1. monoclinic HfO2 in P21/c, defect pair of Zr incorporated on the Hf sublattice and Si incorporated on the Hf sublattice, charge -1, spin 1/2, about C1 symmetry, nucleus: O with 1 Si at 1.70 Å, 1 Hf at 2.12 Å and 1 Zr at 2.14 Å, 1.7 Å from the atom with the most spin: DFT-HSE06 ¹⁷O isotropic hyperfine coupling constant -31.7 MHz, A_dip(¹⁷O) (A∥ = A_iso + 2A_dip) -7.72 MHz, ¹⁷O C_Q 2.52 MHz, quadrupolar asymmetry parameter η_Q 0.84, Voronoi atomic spin population ρ 0.045 electrons, s-orbital spin population in the atom's PAW sphere 0.004 electrons
2. α-Al2O3 in R-3c, Mo on Al's site, charge 0, spin 3/2, about C3 symmetry, nucleus: O with 3 Al at 1.82 to 1.97 Å and 1 Mo at 2.03 Å, 2.03 Å from the atom with the most spin, mean of 3 alike: DD-PBE0 on HSE06 geometries ¹⁷O isotropic hyperfine coupling constant -0.46 MHz, A_dip(¹⁷O) (A∥ = A_iso + 2A_dip) 2.07 MHz, ¹⁷O C_Q 2.19 MHz, Voronoi atomic spin population ρ 0.101 electrons
3. rock-salt MgO, defect pair of Ti incorporated on the Mg sublattice and F incorporated on the O sublattice, charge 0, spin 3/2, about Cs symmetry, nucleus: O with 5 Mg at 2.05 to 2.11 Å and 1 Ti at 2.23 Å, 2.23 Å from the atom with the most spin: PBEsol on HSE06 geometries ¹⁷O isotropic hyperfine coupling constant -5.20 MHz, A_dip(¹⁷O) (A∥ = A_iso + 2A_dip) 0.80 MHz, ¹⁷O C_Q -0.54 MHz, Voronoi atomic spin population ρ 0.045 electrons
4. monoclinic Ga2O3, defect pair of Hf incorporated on the Ga sublattice and Fe incorporated on the Ga sublattice, charge +1, spin 5/2, on the Ga site with 6 O at a mean 2.00 Å and the Ga site with 6 O at a mean 2.00 Å, about C1 symmetry, nucleus: O with 1 Ga at 1.85 Å, 1 Fe at 2.01 Å and 1 Hf at 2.01 Å, 2.01 Å from the atom with the most spin: DFT-HSE06 ¹⁷O isotropic hyperfine coupling constant -12.0 MHz, A_dip(¹⁷O) (A∥ = A_iso + 2A_dip) -2.22 MHz, ¹⁷O C_Q -3.68 MHz, quadrupolar asymmetry parameter η_Q 0.54, Voronoi atomic spin population ρ 0.103 electrons, s-orbital spin population in the atom's PAW sphere 0.007 electrons
5. quartz (SiO2) in P3221, defect pair of Na in an interstitial position and Al incorporated on the Si sublattice, charge +1, spin 1/2, about C1 symmetry, nucleus: O with 1 Si at 1.61 Å and 1 Al at 1.72 Å, 2.52 Å from the atom with the most spin: PBEsol on HSE06 geometries (remark: HSE06, which gave the structure, may spread the hole too far) ¹⁷O isotropic hyperfine coupling constant -9.12 MHz, A_dip(¹⁷O) (A∥ = A_iso + 2A_dip) -38.7 MHz, ¹⁷O C_Q 4.41 MHz, Voronoi atomic spin population ρ 0.249 electrons
6. baddeleyite (ZrO2), Se incorporated on the O sublattice, charge +3, spin 1/2, on the O site with 3 Zr at a mean 2.09 Å, about C1 symmetry, nucleus: O with 4 Zr at 2.11 to 2.33 Å, 3.07 Å from the atom with the most spin: DD-PBE0 on HSE06 geometries (remark: this charge is never the stable one) ¹⁷O isotropic hyperfine coupling constant -4.26 MHz, A_dip(¹⁷O) (A∥ = A_iso + 2A_dip) -2.27 MHz, ¹⁷O C_Q -0.93 MHz, Voronoi atomic spin population ρ 0.017 electrons
7. HfZrO4 in Pc, C on O's site next to Sc on Hf's site, polar orthorhombic phase, Hf and Zr in alternate (001) planes, charge 0, spin 1/2, on the O site with 2 Hf and 1 Zr at a mean 2.11 Å, about C1 symmetry, nucleus: O with 2 Hf at 2.10 to 2.22 Å and 2 Zr at 2.12 to 2.34 Å, 4.64 Å from the atom with the most spin: r2SCAN on HSE06 geometries (remark: this charge is never the stable one; in a test radical the isotropic part was over 25% off the all-electron value) ¹⁷O isotropic hyperfine coupling constant -7.05 MHz, A_dip(¹⁷O) (A∥ = A_iso + 2A_dip) -1.52 MHz
8. rutile TiO2, Tc incorporated on the Ti sublattice, charge -2, spin 3/2, about Cs symmetry, nucleus: O with 2 Ti at 1.87 to 2.01 Å and 1 Tc at 1.97 Å, 1.97 Å from the atom with the most spin: PBEsol on HSE06 geometries (remark: this charge is never the stable one) ¹⁷O isotropic hyperfine coupling constant 3.79 MHz, A_dip(¹⁷O) (A∥ = A_iso + 2A_dip) 0.72 MHz, ¹⁷O C_Q -1.96 MHz, Voronoi atomic spin population ρ 0.081 electrons